r2SCAN on r2SCAN+rVV10 geometries run on BPSG with an atomic ratio B:P:Si = 3:2:14 (modeled as Si28B6P4O75), reaction Si-O + HF → Si-F + H-O of one molecule with one Si-O bond, at one 1.61 Å bond selected for low product energy, attacked Si coordinated by 4 O, leaving O by 1 B and 1 Si, Si–O–B angle 130° (remark: not checked against measurements; the glass is a bond-switching model) finished: energy of the pre-reaction complex relative to the gas-phase molecule and the bare glass = -0.17 eV
r2SCAN+rVV10 run on CH2-bridged OSG (SiCOH) with CH2 at 25% of the bridging sites (modeled as Si32C16O48H32), reaction Si-C + H2 → Si-H + H-C of one molecule with one Si-C bond, at a typical Si–C linkage of 1.88 Å, target Si bonded to 2 O and 2 C, leaving C to 2 H and 2 Si, with Si–C–X angles of 107°, 108° and 118° (remark: not checked against measurements; the glass is a bond-switching model) finished: energy of the pre-reaction complex relative to the gas-phase molecule and the bare glass = -0.11 eV
PBE0-D3(BJ) on r2SCAN+rVV10 geometries run on borosilicate glass (Si30B8O72 model, Si:B = 15:4), reaction B-O + HF → B-F + H-O of one molecule with one B-O bond, one scissile bond (1.37 Å, chosen for a low TS), attacked B center bound to 3 O, leaving-group O to 1 B and 1 Si at 125° to the scissile bond (remark: not checked against measurements; the glass is a bond-switching model) finished: energy of the pre-reaction complex relative to the gas-phase molecule and the bare glass = -0.39 eV
r2SCAN on r2SCAN+rVV10 geometries run on non-crystalline SiC hydrogenated to 42 at.% H (cell formula Si40C44H60), reaction Si-Si + HF → Si-F + H-Si of one molecule with one Si-Si bond, Si–Si scission at a site chosen as representative, 2.21 Å bond, target Si bound to 1 H, 2 C and 1 Si, leaving-group Si to 3 C and 1 Si at 88°, 100° and 115° to the cleaved bond (remark: not checked against measurements; the glass is a bond-switching model) finished: energy of the pre-reaction complex relative to the gas-phase molecule and the bare glass = -0.27 eV
r2SCAN on r2SCAN+rVV10 geometries run on non-crystalline HfO2, reaction Hf-O + H2O → Hf-OH + H-O of one molecule with one Hf-O bond, single 2.08 Å bond picked for low TS energy, attacked Hf 6-fold coordinated by O, leaving O 3-fold coordinated by Hf with its other bonds at 106° and 147° to this one (remark: not checked against measurements; a learned potential made the glass; other bonds change too; the search is unsure in glasses with a metal) finished: energy of the pre-reaction complex relative to the gas-phase molecule and the bare glass = -1.03 eV
PBE0-D3(BJ) on r2SCAN+rVV10 geometries run on organosilicate glass (SiCOH) with one methyl group to each Si (modelled as Si22C22O33H66), reaction Si-O + NH3 → Si-NH2 + H-O of one molecule with one Si-O bond, at one 1.62 Å bond picked as typical, with the attacked Si bonded to 3 O and 1 C, and the leaving O to 2 Si at an angle of 150° to the bond (remark: not checked against measurements; the glass is a bond-switching model) finished: energy of the pre-reaction complex relative to the gas-phase molecule and the bare glass = -0.15 eV
r2SCAN+rVV10 run on hydrogenated amorphous silicon nitride (SiN:H) with 20% H (modelled as Si44N62H26), reaction Si-H + H2O → Si-OH + H2 of one molecule with one Si-H bond, at one 1.48 Å bond picked as typical, with the attacked Si bonded to H at 1.48, N at 1.73, N at 1.74 and N at 1.81 Å, and the leaving H to 1 Si (remark: not checked against measurements; the glass is a bond-switching model) finished: energy of the pre-reaction complex relative to the gas-phase molecule and the bare glass = -0.69 eV
PBE0-D3(BJ) on r2SCAN+rVV10 geometries run on amorphous silicon oxycarbide with 9% C and no H (modelled as Si42C10O64), reaction Si-O + H2 → Si-H + H-O of one molecule with one Si-O bond, at one 1.61 Å bond picked as typical, with the attacked Si bonded to 4 O, and the leaving O to 2 Si at an angle of 129° to the bond (remark: not checked against measurements; the glass is a bond-switching model) finished: energy of the pre-reaction complex relative to the gas-phase molecule and the bare glass = 0.26 eV
rev-vdW-DF2 on r2SCAN+rVV10 geometries run on amorphous Si36F8O68 representing fluorosilicate glass (SiOF) with 7 at.% F, reaction Si-O + H2O → Si-OH + H-O of one molecule with one Si-O bond, scission of a representative 1.62 Å bond, with 4 O around the attacked silicon and 2 Si subtending 150° at the leaving oxygen (remark: not checked against measurements; the glass is a bond-switching model) finished: energy of the pre-reaction complex relative to the gas-phase molecule and the bare glass = -0.41 eV
rev-vdW-DF2 on r2SCAN+rVV10 geometries run on methylated silica glass (SiCOH) with three Si atoms for every two methyl groups (simulation cell Si27C18O45H54), reaction Si-CH3 + HF → Si-F + CH4 of one molecule with one Si-CH3 bond, at a typical Si–C linkage of 1.83 Å, target Si bonded to 3 O and 1 C, leaving C to 3 H and 1 Si, with Si–C–X angles of 110°, 110° and 113° (remark: not checked against measurements; the glass is a bond-switching model) finished: energy of the pre-reaction complex relative to the gas-phase molecule and the bare glass = -0.45 eV
PBE0-D3(BJ) on r2SCAN+rVV10 geometries run on non-crystalline TiO2, reaction Ti-O + HF → Ti-F + H-O of one molecule with one Ti-O bond, one bond chosen for product stability, 1.79 Å long, coordination 5 O at the attacked Ti and 2 Ti at the leaving O, angle at that O 138° (remark: not checked against measurements; a learned potential made the glass; other bonds change too; the search is unsure in glasses with a metal) finished: energy of the pre-reaction complex relative to the gas-phase molecule and the bare glass = -0.21 eV
rev-vdW-DF2 on r2SCAN+rVV10 geometries run on silicon-rich hydrogenated amorphous silicon nitride (SiN:H) with 13% H (modelled as Si52N56H16), reaction Si-Si + H2O → Si-OH + H-Si of one molecule with one Si-Si bond, at one 2.26 Å bond picked for a low transition state, with the attacked Si bonded to 3 N and 1 Si, and the leaving Si to 3 N and 1 Si at angles of 96°, 109° and 122° to the bond (remark: not checked against measurements; the glass is a bond-switching model) finished: energy of the pre-reaction complex relative to the gas-phase molecule and the bare glass = -0.54 eV
r2SCAN on r2SCAN+rVV10 geometries run on hydrogenated amorphous SiCN with 39 atomic percent hydrogen (simulated as Si36N22C28H54), reaction Si-N + NH3 → Si-NH2 + H-N of one molecule with one Si-N bond, one representative 1.72 Å bond, attacked Si coordinated by 2 N and 2 C, leaving N by 3 Si at 113° and 121° to that bond (remark: not checked against measurements; the glass is a bond-switching model) finished: energy of the pre-reaction complex relative to the gas-phase molecule and the bare glass = -0.23 eV
rev-vdW-DF2 on r2SCAN+rVV10 geometries run on hydrogenated amorphous silicon, with 10% H (modelled as H12Si108), reaction Si-Si + HF → Si-F + H-Si of one molecule with one Si-Si bond, at one 2.37 Å bond picked as typical, with the attacked Si bonded to 4 Si, and the leaving Si to 4 Si at angles of 90°, 96° and 116° to the bond (remark: not checked against measurements; a learned potential made the glass; some cells of the glass have a lower form) finished: energy of the pre-reaction complex relative to the gas-phase molecule and the bare glass = 0.93 eV
r2SCAN on r2SCAN+rVV10 geometries run on phosphosilicate glass with one P to eight Si (modelled as Si32P4O74), reaction P-O + H2 → P-H + H-O of one molecule with one P-O bond, at one 1.55 Å bond picked for a low transition state, with the attacked P bonded to 4 O, and the leaving O to 1 P and 1 Si at an angle of 147° to the bond (remark: not checked against measurements; the glass is a bond-switching model) finished: energy of the pre-reaction complex relative to the gas-phase molecule and the bare glass = 0.07 eV
PBE0-D3(BJ) on r2SCAN+rVV10 geometries run on hydrogenated amorphous silicon carbonitride (SiCN:H) with 21% H (modelled as Si46N32C26H28), reaction Si-H + NH3 → Si-NH2 + H2 of one molecule with one Si-H bond, at one 1.47 Å bond picked as typical, with the attacked Si bonded to 1 H, 2 N and 1 C, and the leaving H to 1 Si (remark: not checked against measurements; the glass is a bond-switching model; this glass's gap and easiest reactions may be those of defects) finished: energy of the pre-reaction complex relative to the gas-phase molecule and the bare glass = 0.19 eV